Pca2_1 Hf0.5Zr0.5O2 (111) slab in vacuum (5 cation layers), polar c axis, alternating Hf and Zr planes, 4 O adsorbed as peroxide on each surface per 45 Å² cell by r2SCAN on r2SCAN+rVV10 geometries (remark: not checked against measurements) → vacuum level of the positively polarized surface relative to the negatively polarized surface -1.13 eV
product complex of the gas-phase abstraction Rh(Me-amd)(CO)2 + F → Rh(CH3NC(CH3)NCH2)(CO)2 + HF, doublet; Me-amd: N,N'-dimethylacetamidinate by PW6B95-D3(BJ)//ωB97X-D3(BJ) (remark: not checked against measurements) → H_rel (298 K, separated reactants as zero) -256.3 kJ mol⁻¹
amorphous In2O3, In atom (neighbours O at 2.12, 2.18, 2.29, 2.31 and 2.63 Å; H at 1.72 Å; nearest metal In at 3.38 Å; 1.72 Å from the defect) at interstitial H (charge -1; as H on metal; nearest metals In at 1.7 Å, In at 3.1 Å, In at 3.1 Å, In at 3.2 Å and In at 3.5 Å) by r2SCAN (remark: not checked against measurements; a learned potential made the glass; usually not the lowest form at this charge; includes a lasting rearrangement of the glass; without the cell's charged background, about 0.2 eV higher per unit of positive charge; with the core hole its sign may differ) → initial-state In 1s core-level binding energy shift relative to the In average in the defect-free film 0.17 eV, ΔEB(In 1s, initial state) with respect to the same site in the defect-free cell -0.14 eV
IrAl (space group Pm-3m), Hf diffusing by the vacancy mechanism, replacing aluminum, with an aluminum-site vacancy as its partner by optB86b-vdW on r2SCAN geometries (remark: not checked against measurements; activation energies built on it missed their lab check) → barrier to long-range 3D migration 3.33 eV, highest transition-state energy among the impurity hops, referenced to the ground-state impurity–vacancy complex 3.33 eV
H at an interstitial site in amorphous Al-Sn-Zn oxide (Al:Sn:Zn = 1:2:4 at. ratio), average of 3 sites, each surrounded by 1 Sn + 1 Zn by HSE06 (remark: a learned potential made the glass; not checked against measurements; a larger cell would probably lower r2SCAN's barrier at some sites) → lowest activation energy for one-step transfer of H from metal to oxygen forming OH, charge -1 0.85 eV
a-In–Ga–Zn–O with cation ratio In:Ga:Zn = 2:1:1, Ga atom (bonded to 4 O at 1.85 to 1.92 Å), pristine structure from quench run 8 by r2SCAN (remark: such values missed their lab check; a learned potential made the glass) → ⁷¹Ga C_Q -16.3 MHz, ηQ 0.73
Pmc21 MgZnO2 doped with 2.6×10^21 cm^-3 Sb on Zn sites (12.5% substitution), ordered alloy, periodic neutral dopants, undoped r2SCAN lattice, site symmetry m, no SOC by LAK on r2SCAN geometries (remark: not checked against measurements; the host is distorted throughout the cell; another form is close in energy, and other methods may prefer it; the conduction band edge is ill-defined) → change in energy on doping of the lowest minority-spin level arising from the splitting of the conduction band edge -1.967 eV, spectral weight carried by the lowest level split from the bottom of the conduction band, for minority spin 40 %, energy of the second-lowest minority-spin CBM-derived level relative to the undoped CBM 0.905 eV, spectral weight of the second-lowest-energy component of the split conduction band minimum in the minority-spin channel 56 %
ordered Ga0.875Al0.125As (space group F-43m), Al-site K, ordered compound, μi set to the pure elements by HSE06 (remark: not converged with the cell's size; not checked against measurements) → E_f(q = 0, EF = E_VBM) 3.93 eV